orthorhombic Zr₈Cr₈PbAg₇S₃₂ in Fmm2 by r2SCAN meta-GGA -> ΔEf -1.2 eV atom⁻¹
rhombohedral Ti₇ScZn₈F₄₈ in R3̄ by r2SCAN0 -> ΔEf -3.4 eV atom⁻¹
cubic Ru₂ZrHf in Fm3̄m by r2SCAN meta-GGA -> mass per unit volume 11.47 g/cc, formation energy with respect to competing phases 1 meV/atom, E_coh 6.95 eV atom⁻¹, N(EF) 0.19 per eV per atom
rhombohedral ZnPbO₃ in R3̄ by r2SCAN+rVV10 -> bulk modulus B 155 GPa
monoclinic PtTa₁₈Ge₁₁ (001) in C2 by r2SCAN meta-GGA -> specific surface energy 1.9 J/m2
tetragonal Ga₂Co₃Fe (102) in P4/mmm by r2SCAN meta-GGA -> specific surface energy 2.1 J/m2
ZrB12 in Fm-3m, (311) surface by r2SCAN+rVV10 (remark: perhaps lowered by a distortion) -> specific surface energy 3.1 J/m2
tetragonal Rb₄Cs₂O (107) in I4/mmm by r2SCAN meta-GGA -> specific surface energy 0.1 J/m2
zinc blende GeSi, Tl-for-Si substitution by the study of a defect (r2SCAN, against HSE06's band edges) -> ΔHf of the defect at EF = E_VBM + Eg/2 in its most favorable growth limit 1.55 eV
orthorhombic Ni₅Ta₂ (112) in Ibam, spin-unpolarized by r2SCAN meta-GGA -> E_vac − EF 4.6 eV
orthorhombic MnCrB₃ in Cmcm by r2SCAN meta-GGA -> mass per unit volume 5.78 g/cc, formation energy with respect to competing phases -4 meV/atom, E_coh 5.46 eV atom⁻¹, N(EF) 0.34 per eV per atom
triclinic Ca₁₆Ge₁₅SbO₄₈ in P1̄ by r2SCANh -> total magnetic moment per atom 0.0 Bohr magnetons per atom